Calculated properties

crystal, theory, remark, computed dielectric film band gap (E_g) [eV]
film of a-AlPO4 on GaN, dielectric-dependent PBE0, a learned potential made the glass, 9.06